Computed values

crystal; symmetry; system; experiment; method; remark; result
Al4ZnAs4S; R3m; -; -; PBEsol; -; calculated electronic band gap 1.3 eV
molybdenum iridium silicide MoIrSi; Imma; -; -; BEEF-vdW; -; ΔH_f -0.3 eV per atom
lithium barium tin oxide Li2BaSnO4; I-42m; -; -; PBEsol; -; V/N 14 Å³/atom
BiCuO4; Cmmm; +0.5% biaxial strain in the (001) plane; -; HISS; doubtful: it relaxed to a cell whose proportions differ from the given one's by over 8%; "DOS within ~0.2 eV of E_F 0.150 states/eV per atom; strain energy 0.569 meV per atom; average in-plane stress (σ_xx + σ_yy)/2 (tensile > 0) 1.588 GPa"
Cd2Si2P3Sb; C2; -; -; r2SCAN; doubtful; "average ε_∞ 10.95; orientationally averaged refractive index in the long-wavelength limit 3.310"
ceria (CeO2); Fm-3m; +1% biaxial strain in the (111) plane; -; PET-OMat-S+D3(BJ) (machine-learned potential); -; "strain energy 1.836 meV per atom; average in-plane stress (σ_xx + σ_yy)/2 (tensile > 0) 2.163 GPa"
MgLi2BrCl3; Amm2; -; -; PET-OMat-S (machine-learned potential); -; bulk elastic modulus 22 GPa
sodium strontium lanthanum telluride NaSr2LaTe4; P2/m; -; -; PBEsol; -; V/N 35 Å³/atom
Fe2Co3Ge; P-3m1; -; -; MACE-MPA-0 (machine-learned potential); -; ΔH_f -0.1 eV per atom
VPt2Al; Fm-3m; -; -; rSCAN; -; "DOS within ~0.2 eV of E_F 0.676 states/eV per atom; ⟨v_F⟩ 4.509 10⁵ m/s; spin polarization near E_F 31.80 %; maximum local spin moment 2.040 μ_B"
indium aluminum nitride InAlN2; P3m1; -; Al0.5In0.5N (alloy, wurtzite, P63mc): optical gap = 2.56 eV (film, sputtered on sapphire, degenerate n-type 10^20-10^21 cm-3, Burstein-Moss shifted); HSE06; -; calculated electronic band gap 2.1 eV
NiCuPb2; P-3m1; on the lattice of NiCuSb2; -; PBEsol; -; lowest zone-center optical phonon frequency (negative if imaginary) 105.3 cm-1